First-principles data

With r2SCAN, for the best-conducting or the mean polarisation, we obtain for CaGaSi (space group P-6m2, #187) (remark: above a zero of ε1 at 0.94 eV that is too damped to count) an energy ħω_pl of the lowest plasma resonance (highest-conductivity or mean polarisation) of 13.70 eV. With PBEsol, for the best-conducting or the mean polarisation, we obtain for CaZnGa (space group P-6m2, #187) (wavelength: 574, thickness: 10) an energy ħω_pl of the lowest plasma resonance (highest-conductivity or mean polarisation) of 12.03 eV. With PBEsol, for the best-conducting or the mean polarisation, we obtain for CaGa3 (space group Pm-3m) (wavelength: 633, thickness: 10) an energy ħω_pl of the lowest plasma resonance (highest-conductivity or mean polarisation) of 13.03 eV. With PBEsol, for the best-conducting or the mean polarisation, we obtain for Ca2HgAl2 (space group I4/mmm, #139) (wavelength: 532, thickness: 10) an energy ħω_pl of the lowest plasma resonance (highest-conductivity or mean polarisation) of 10.99 eV. With r2SCAN+rVV10, for the best-conducting or the mean polarisation, we obtain for CdIn2Sn2 (space group P-3m1, #164) an energy ħω_pl of the lowest plasma resonance (highest-conductivity or mean polarisation) of 11.40 eV. With r2SCAN, for the best-conducting or the mean polarisation, we obtain for Li2CaTl (space group Fm-3m, #225) (remark: above a zero of ε1 at 1.29 eV that is too damped to count) an energy ħω_pl of the lowest plasma resonance (highest-conductivity or mean polarisation) of 10.47 eV. With PBEsol, for the best-conducting or the mean polarisation, we obtain for Sr2PdSiC6 (space group R3m, #160) (wavelength: 800, thickness: 10) an energy ħω_pl of the lowest plasma resonance (highest-conductivity or mean polarisation) of 16.00 eV. Calculations on YSbTe (space group P4/nmm) with r2SCAN, for the best-conducting or the mean polarisation yield an energy ħω_pl of the lowest plasma resonance (highest-conductivity or mean polarisation) of 16.37 eV. Calculations on Li2AgSn2 (space group I4_1/amd, #141) with r2SCAN, for the best-conducting or the mean polarisation yield an energy ħω_pl of the lowest plasma resonance (highest-conductivity or mean polarisation) of 12.09 eV. Calculations on KLu2Te6 (space group P4mm, #99) with r2SCAN+rVV10, for the best-conducting or the mean polarisation yield an energy ħω_pl of the lowest plasma resonance (highest-conductivity or mean polarisation) of 14.95 eV. With r2SCAN, for the best-conducting or the mean polarisation, we obtain for BaGe5 (space group Imma, #74) an energy ħω_pl of the lowest plasma resonance (highest-conductivity or mean polarisation) of 13.00 eV. With r2SCAN, for the best-conducting or the mean polarisation, we obtain for Mg2Pd (space group Pnma) an energy ħω_pl of the lowest plasma resonance (highest-conductivity or mean polarisation) of 9.51 eV. Calculations on Lu2NiSn6 (space group Cmmm, #65) with r2SCAN, for the best-conducting or the mean polarisation yield an energy ħω_pl of the lowest plasma resonance (highest-conductivity or mean polarisation) of 14.47 eV. Calculations on Y2Pt2In (space group P4/mbm, #127) with r2SCAN, for the best-conducting or the mean polarisation yield an energy ħω_pl of the lowest plasma resonance (highest-conductivity or mean polarisation) of 12.95 eV. With r2SCAN, for the best-conducting or the mean polarisation, we obtain for Sc3CuC4 (space group Immm, #71) an energy ħω_pl of the lowest plasma resonance (highest-conductivity or mean polarisation) of 18.81 eV. Calculations on Li4Al4Si3 (space group Immm) (wavelength: 300, thickness: 10) with PBEsol, for the best-conducting or the mean polarisation yield an energy ħω_pl of the lowest plasma resonance (highest-conductivity or mean polarisation) of 14.58 eV.